According to DFT-PBEsol, RuIrCo (P3m1, No. 156) has a density of states within about 0.2 eV of the Fermi level of 1.057 states/eV per atom, a spin polarisation near the Fermi level of -0.15 %, a largest spin moment on one atom of 1.534 μB, a magnetocrystalline anisotropy (positive for an easy axis) of 0.248 meV/atom, a magnetocrystalline anisotropy per volume (positive for an easy axis) of 3.113 MJ/m³ and an orbital moment of the most magnetic element of 0.087 μB.
At the DFT-PBEsol level, Ba₂FePbO₆ (Fm3̄m, No. 225) (at a pressure of 9 GPa) (remark: not the ground state) shows a density of states within about 0.2 eV of the Fermi level of 0.249 states/eV per atom, a spin polarisation near the Fermi level of -65.69 % and a largest spin moment on one atom of 2.557 μB.
At the DFT-PBEsol level, Si₅CSn₄ (R3m, No. 160) (at a pressure of 6 GPa) shows a density of states within about 0.2 eV of the Fermi level of 0.123 states/eV per atom.
According to DFT-PBEsol, PbInAsSe (R3m, No. 160) (constrained to the CdInAsSe lattice) has a density of states within about 0.2 eV of the Fermi level of 0.256 states/eV per atom and a mean Fermi velocity of 4.016 10⁵ m/s.
At the BLYP level, LiMgPtBi (F4̄3m, No. 216) shows a density of states within about 0.2 eV of the Fermi level of 0.265 states/eV per atom and a mean Fermi velocity of 6.290 10⁵ m/s.
At the DFT (r2SCAN) level, Al2ZrTaN4 (P2/m) shows a density of states within about 0.2 eV of the Fermi level of 0.245 states/eV per atom.
At the BEEF-vdW level, orthorhombic Cu₃Ge ((001)-plane biaxial strain: +2%, cell clamped out of plane) shows a density of states within about 0.2 eV of the Fermi level of 0.272 states/eV per atom.
According to OFR2, Ti₄AlC₂S (P6̄m2, No. 187) has a density of states within about 0.2 eV of the Fermi level of 0.287 states/eV per atom.
At the DFT-PBEsol level, NbV₂Sn (Ama2, No. 40) shows a density of states within about 0.2 eV of the Fermi level of 1.322 states/eV per atom.
According to DFT (LDA), YSc2Te3 (P-3m1) has a density of states within about 0.2 eV of the Fermi level of 0.735 states/eV per atom.
According to hybrid DFT (HSE06), PtWSe₄ (R3̄m, No. 166) has a density of states within about 0.2 eV of the Fermi level of 0.118 states/eV per atom.
At the AM05 level, Hf₂VMoN₂ (Amm2, No. 38) shows a density of states within about 0.2 eV of the Fermi level of 0.691 states/eV per atom.
At the DFT (r2SCAN) level, ScPd2Pb (Fm-3m) shows a density of states within about 0.2 eV of the Fermi level of 0.460 states/eV per atom and a mean Fermi velocity of 5.682 10⁵ m/s.
At the OFR2 level, Au3Mg (I4/mmm) (+2% uniaxial strain along [001]) shows a density of states within about 0.2 eV of the Fermi level of 0.300 states/eV per atom, a mean Fermi velocity of 11.15 10⁵ m/s, an energy relative to the unstrained cell of 1.287 meV/atom and a uniaxial stress, positive in tension of 1.215 GPa.
At the hybrid DFT (HSE06) level, Hf₂O₃ (C2/m, No. 12) shows a density of states within about 0.2 eV of the Fermi level of 0.261 states/eV per atom.
At the DFT (r2SCAN) level, V₄W (R3̄m, No. 166) (at a pressure of 1.5 GPa) shows a density of states within about 0.2 eV of the Fermi level of 1.369 states/eV per atom.
According to OFR2, HfTi3C2N2 (R-3m) has a density of states within about 0.2 eV of the Fermi level of 0.327 states/eV per atom.
At the DFT (r2SCAN) level, Fe₆NiGe (P4/mmm, No. 123) shows a density of states within about 0.2 eV of the Fermi level of 0.669 states/eV per atom, a spin polarisation near the Fermi level of -51.30 % and a largest spin moment on one atom of 2.632 μB.
According to DFT-PBEsol, LiCu₃ (Pm3̄m, No. 221) (remark: doubtful: the k-mesh, or the interpolation on it, may be too coarse) has a density of states within about 0.2 eV of the Fermi level of 0.342 states/eV per atom and a mean Fermi velocity of 7.428 10⁵ m/s.
According to hybrid DFT (HSE06), GaAlNAs (P3m1, No. 156) has a density of states within about 0.2 eV of the Fermi level of 0.081 states/eV per atom.
At the DFT-PBEsol level, NbTa₄PtAl₂ (Pm, No. 6) (remark: doubtful) shows a density of states within about 0.2 eV of the Fermi level of 0.570 states/eV per atom.
At the DFT-PBEsol level, SmAg₂Ge₂ (I4/mmm, No. 139) (+1% (001) biaxial strain) shows a density of states within about 0.2 eV of the Fermi level of 2.369 states/eV per atom, a spin polarisation near the Fermi level of 88.18 %, a largest spin moment on one atom of 5.428 μB, an energy relative to the unstrained cell of 1.136 meV/atom and a mean in-plane stress, positive in tension of 1.087 GPa.
According to rVV10, Ta₂Al₃Ti₂ (R3̄m, No. 166) has a density of states within about 0.2 eV of the Fermi level of 0.950 states/eV per atom, a shear modulus (Hill average) of 29.05 GPa, a Young's modulus (Hill average) of 81.20 GPa, an elastic constant C11 of 214.1 GPa, an elastic constant C12 of 102.8 GPa and an elastic constant C13 of 74.91 GPa.
At the LAK level, ZrTi₂PdSi₄ (Pm, No. 6) (+0.8% (010) biaxial strain) shows a density of states within about 0.2 eV of the Fermi level of 0.406 states/eV per atom.